{"compound": "InSn3Se4", "space_group": "P4/mmm", "system": "Va(Se)^0 (next to 4 In and 2 Sn), supercell size: 32 atoms, reference: pure elements", "method": "HSE06", "remark": "doubtful: it includes the strain energy of another functional's geometry", "formation enthalpy [eV]": 1.4}
{"compound": "Ta3Cr", "space_group": "P4/mmm", "system": "B(i)^0, 32-site supercell, μ_Cr at the Cr-rich limit", "method": "PBEsol", "formation enthalpy [eV]": 0.0}
{"compound": "(100) TiNi3Al4 surface", "space_group": "I4/mmm", "system": "9.7 Å thick layer", "method": "PBEsol", "net spin moment [μB per atom]": 0.0}
{"compound": "(110) laurionite-type SrHOI surface", "system": "9.2 Å thick layer", "method": "vdW-DF-cx", "CBM depth below vacuum [eV]": 1.8}
{"compound": "(001) TiW2 surface", "space_group": "I4/mmm", "system": "19.0 Å thick layer", "method": "EAM (force field)", "surface formation energy [J/m2]": 3.4}
{"compound": "LiBa5Nb4O15", "space_group": "R-3m", "system": "neutral Ba vacancy (site 1 of 3), 25-atom cell, from the pure elements", "method": "HSE06", "remark": "doubtful: it includes the strain energy of another functional's geometry", "formation enthalpy [eV]": 7.1}
{"compound": "Cr3Si-type Nb3Si", "method": "r2SCAN+D3(BJ)-ATM", "DOS within ~0.4 eV of EF [states/eV per atom]": 1.021}
{"compound": "hafnium disulfide (HfS2)", "space_group": "R-3m", "system": "nanosheet, thickness 1 layer", "method": "r2SCAN+D3(BJ)", "electron band mass [m₀]": 0.45}
{"compound": "HfWSi", "system": "film, in (100) orientation,, approximately 10 Å thick, with Ta on the outermost Hf sites", "method": "PBEsol", "work function Φ [eV]": 3.7}
{"compound": "LiScNiSi", "space_group": "F-43m", "system": "Pb(Si), on 1 of 8 sublattice sites", "method": "r2SCAN", "a [angstrom]": 5.996, "mean dopant–neighbour distance over the 8 closest atoms [angstrom]": 2.694, "volume change per atom [%]": 2.975}
{"compound": "GaAlAs2", "space_group": "Cm", "system": "As(Ga)^0, supercell size: 40 atoms, reference: pure elements", "method": "optB86b-vdW", "remark": "doubtful: it includes the strain energy of another functional's geometry", "formation enthalpy [eV]": 0.4}
{"compound": "Pd2Au7", "space_group": "P-31m", "system": "Ag(Au) (next to 6 Au and 6 Pd), on 1 of 21 sublattice sites", "method": "r2SCAN", "DOS within ~0.4 eV of EF [states/eV per atom]": 0.336}
{"compound": "KSnFI2", "space_group": "P21/m", "system": "nanosheet, 2-layer", "method": "r2SCAN+D3(BJ)", "directionally averaged hole effective mass (harmonic mean) [m₀]": 0.845}
{"compound": "Nb5W2Mo5", "space_group": "C2/m", "system": "Nb-site vanadium (next to 6 Mo, 6 Nb and 2 W), on 1 of 15 sublattice sites", "method": "r2SCAN", "a [angstrom]": 9.618, "b [angstrom]": 4.514, "cell length c [angstrom]": 9.640, "mean dopant–neighbour distance over the 14 closest atoms [angstrom]": 2.945, "volume change per atom [%]": -0.740}
{"compound": "RuPdGa2", "space_group": "Fm-3m", "system": "Pd(Ga)^0, supercell size: 32 atoms, reference: pure elements", "method": "PET-OMat-S (machine-learned potential)", "formation enthalpy [eV]": 0.4}
{"compound": "Ga2AlSb3", "space_group": "Pmm2", "method": "PBE0", "calculated largest gap near EF [eV]": 1.590, "calculated E_gap (HOMO-LUMO) [eV]": 1.590}
{"compound": "(010) La6C2N surface", "space_group": "C2/m", "system": "3.6 Å thick layer", "method": "HSE06", "work function Φ [eV]": 2.4}
{"compound": "MgNi2O5", "space_group": "C2221", "system": "Mg(i)^0, 32-atom simulation cell", "method": "HISS", "remark": "doubtful: the moment doesn't fit the electron count, so bands are partly filled on this k-mesh", "calculated largest gap near EF [eV]": 0.659, "calculated E_gap (HOMO-LUMO) [eV]": 0.000, "total magnetic moment per cell [μ_B]": 1, "maximum atom-resolved spin moment [μ_B]": 1.369}
{"compound": "Sc6P3As2Sb", "space_group": "C2/m", "method": "r2SCAN", "DOS within ~0.4 eV of EF [states/eV per atom]": 0.140}
{"compound": "chalcopyrite silver indium telluride", "system": "Sb(Ag), on 1 of 8 sublattice sites", "method": "HSE06", "calculated largest gap near EF [eV]": 0.654, "calculated E_gap (HOMO-LUMO) [eV]": 0.000, "expt.": "undoped AgInTe2 (chalcopyrite, I-42d): band gap = 0.96 eV"}
{"compound": "Ca2La2Ru", "space_group": "P4/mmm", "system": "C(i)^0, supercell size: 30 atoms, reference: pure elements", "method": "PET-MAD-S 1.6 (machine-learned potential)", "formation enthalpy [eV]": 0.2}
{"compound": "UNi4In", "space_group": "F-43m", "method": "r2SCAN", "remark": "doubtful", "electron spin polarization in an energy window around EF [%]": 33.44, "maximum atom-resolved spin moment [μ_B]": 1.550}
{"compound": "cubic perovskite potassium tantalate", "system": "W(K), on 1 of 8 sublattice sites", "method": "mTASK", "remark": "doubtful: the moment doesn't fit the electron count, so bands are partly filled on this k-mesh", "total magnetic moment per cell [μ_B]": 3.741, "maximum atom-resolved spin moment [μ_B]": 3.234}
{"compound": "Ga4Se3Te3", "space_group": "Cm", "method": "MS2", "calculated largest gap near EF [eV]": 1.097, "calculated E_gap (HOMO-LUMO) [eV]": 1.097}
{"compound": "(11-20) CsCrSe2 surface", "space_group": "R-3m", "system": "9.6 Å thick layer", "method": "PBEsol", "E_vac − E_VBM [eV]": 3.0}
{"compound": "VSn2", "space_group": "P6422", "system": "(0001) surface, 7.3 Å film", "method": "PBEsol+DMFT", "maximum PM-phase persistent d-shell moment [μ_B]": 2.942, "max. instantaneous d moment [μ_B]": 3.273}
{"compound": "(101) tetragonal VIr surface", "system": "8.7 Å thick layer", "method": "PBEsol", "DOS within ~0.2 eV of EF [states/eV per atom]": 0.964}
{"compound": "Mg2Pd", "space_group": "I41/amd", "system": "Va(Mg)^0 (6-fold site), 48-site supercell, μ_Mg at the Mg-rich limit", "method": "r2SCAN", "formation enthalpy [eV]": 1.7}
{"compound": "Mg4STe3", "space_group": "Pmn21", "system": "O(S), on 1 of 4 sublattice sites", "method": "TM", "remark": "doubtful: it includes the strain energy of another functional's geometry", "substitutional energy [eV]": -1.7}
{"compound": "MgCdZn2Se4", "space_group": "Cm", "method": "HSE06", "atomic volume [Å3/atom]": 25}
{"compound": "GaAlBAs3", "space_group": "Imm2", "system": "(100) surface, 9.4 Å film", "method": "r2SCAN+D3(BJ)", "remark": "doubtful: the gap is so narrow that the bands may be crossed or inverted", "calculated direct band gap [eV]": 0.809}
{"compound": "U4Te3O4", "space_group": "I4/mmm", "system": "N substituting for O, 25% N", "method": "r2SCAN", "remark": "doubtful: the cell isn't fully relaxed", "DOS within ~0.4 eV of EF [states/eV per atom]": 0.860, "electron spin polarization in an energy window around EF [%]": 99.59, "total magnetic moment per cell [μ_B]": 9, "maximum atom-resolved spin moment [μ_B]": 2.457}